Calculated properties

tetragonal AlSr2BaO4F [I4/mcm, no. 140], substitutional indium on the strontium site, on 1 of 8 sublattice sites
functional: DFT (r2SCAN)
calculated width of the largest electronic gap close to EF: 2.840 eV
calculated electronic gap between occupied and empty levels: 0.678 eV

rhombohedral NaGeP [R3m, no. 160], neutral sodium self-interstitial, supercell size: 48 atoms, reference: pure elements
functional: AM05
remark: doubtful: it includes the strain energy of another functional's geometry
E_form: 1.28 eV

triclinic TeBr4 [P-1, no. 2], neutral tellurium self-interstitial, 30-atom simulation cell
functional: rVV10
largest atomic shift in the host crystal: 1.071 angstrom

SrB6 [Pm-3m], (110) surface, 8.9 Å film
functional: TPSS
work function: 4.78 eV
experiment: SrB6 (Pm-3m): work function = 2.67 eV (thermionic emitter)

tetragonal InAu5Ge [P4/mmm, no. 123], substitutional silicon on the indium site, on 1 of 4 sublattice sites
functional: hybrid DFT (HSE06)
D(E) averaged from about 0.4 eV below to about 0.4 eV above EF: 0.259 states/eV per atom

Y2Pd2Cu3 [C2/m], (001) surface, 11.8 Å film
functional: DFT (r2SCAN)
work function: 4.06 eV

rhombohedral HgNa3F6 [R3, no. 146], neutral copper interstitial, 30-atom simulation cell
functional: hybrid DFT (HSE06)
net spin magnetisation per cell: 2 Bohr magnetons
maximum site-projected spin moment: 1.274 Bohr magnetons

trigonal MnLiCs2H6 [P-3, no. 147]
functional: PBEsol+DMFT
largest local d moment surviving at long times in the paramagnet: 2.245 Bohr magnetons
largest instantaneous d-electron local moment: 2.521 Bohr magnetons

RhZn2Ga [P21/m], (010) surface, 4.1 Å film
functional: DFT (r2SCAN)
D(E) averaged from about 0.2 eV below to about 0.2 eV above EF: 0.640 states/eV per atom

Y6CoBr10 [P-1], (010) surface, 8.0 Å film
functional: DFT (r2SCAN)
net spin moment: 0.06 μB/atom

rhombohedral ZnNiIrSr [R3m, no. 160]
functional: HSEsol
calculated VBM–CBM gap: 0.00 eV

rhombohedral AlRbSbH [R3m, no. 160], (11-20)-oriented surface, 13.1 Å slab
functional: r2SCAN+SOC
calculated direct band gap: 1.460 eV

ZnCaAsCl, substitutional tellurium on the chlorine site in a sheet, on 1 of 8 sublattice sites
functional: DFT (r2SCAN)
ΔE_sub: 3.29 eV

hexagonal RuY3Mg7 [P63/mmc, no. 194], substitutional iridium on the ruthenium site, on 1 of 4 sublattice sites
functional: DFT (PBEsol)
ΔE_sub: -0.98 eV

AgNi2GaF8 [Cmmm], (100) surface, 10.0 Å film
functional: r2SCAN+rVV10
remark: doubtful: it includes the strain energy of another functional's geometry
surface energy per unit area: 0.75 J/m^2

BaCaZn2Ga2 [P-3m1], neutral Ba vacancy, 24-atom cell
functional: DFT (r2SCAN)
D(E) averaged from about 0.4 eV below to about 0.4 eV above EF: 0.457 states/eV per atom

monoclinic ordered ScSi0.5Ge0.5 [Pm, no. 6]
functional: rMS-RPBEl
D(E) averaged from about 0.4 eV below to about 0.4 eV above EF: 0.493 states/eV per atom

CaLa4Se5 [I4/m], neutral C interstitial, 30-atom cell
functional: DFT (PBEsol)
D(E) averaged from about 0.4 eV below to about 0.4 eV above EF: 0.427 states/eV per atom

trigonal Co5Ba5O14 [P-3m1, no. 164], substitutional lanthanum on the barium site (6-fold site), on 1 of 5 sublattice sites
functional: r2SCAN+rVV10
net spin magnetisation per cell: 10 Bohr magnetons
maximum site-projected spin moment: 2.808 Bohr magnetons

La2Sr, thin film exposing the (110) face, thickness ~8 Å, Ca replacing the outermost Sr atoms
functional: DFT (PBEsol)
average nearest-neighbor distance: 3.500 angstrom
distance between the outermost atomic planes: 5.480 angstrom
distance from a substituent to the closest unsubstituted atom of the slab: 3.806 angstrom

MgCdSeTe [R3m]
functional: hybrid DFT (HSE06)
calculated width of the largest electronic gap close to EF: 1.811 eV
calculated electronic gap between occupied and empty levels: 1.811 eV

tetragonal NiRu4V3 [I4/mmm, no. 139], (100)-oriented surface, 6.3 Å slab
functional: BEEF-vdW
remark: doubtful: it includes the strain energy of another functional's geometry
surface energy per unit area: 2.56 J/m^2

La2Au7Al3 [P2/m]
functional: DFT (PBEsol)
D(E) averaged from about 0.4 eV below to about 0.4 eV above EF: 0.465 states/eV per atom

perovskite SnSrO3 [Pnma, no. 62], substitutional zirconium on the tin site, on 1 of 8 sublattice sites
functional: DFT (PBEsol)
calculated width of the largest electronic gap close to EF: 2.449 eV
calculated electronic gap between occupied and empty levels: 2.449 eV
experiment: SnSrO3 (Pnma): optical gap = 3.88 eV (298 K, direct allowed, undoped sample, UV-visible absorption)